* hexagonal DyCuPb (#194): r2SCAN n(Dy 5d) per atom summed over filled states 2.1, occupied Dy 5d band center relative to the Fermi level -2.35 eV, n(Cu 3d) per atom summed over filled states 9.7, occupied Cu 3d band center relative to the Fermi level -3.16 eV, n(Pb 6s) per atom summed over filled states 1.5, occupied Pb 6s band center relative to the Fermi level -9.44 eV